formula, symmetry, case, functional, result
Ta₂C (tantalum hemicarbide), P3̄m1, vanadium interstitial migration, r²SCAN, q_Bader(V) at the transition state 0.29 e; V magnetic moment at the saddle point 0 Bohr magnetons; relaxation volume ΔV_rel at the transition state 19.3 Å³; minimum V-C distance at the transition state 1.90 Å; minimum V-Ta distance at the transition state 2.12 Å
NiAl (nickel monoaluminide), Pm3̄m, "vanadium diffusion via vacancies, on the Al sublattice, in a pair with one Al vacancy", r²SCAN, q_Bader(V) at the transition state 1.13 e; V magnetic moment at the saddle point 1.47 Bohr magnetons; relaxation volume ΔV_rel at the transition state -0.8 Å³; minimum V-Ni distance at the transition state 2.32 Å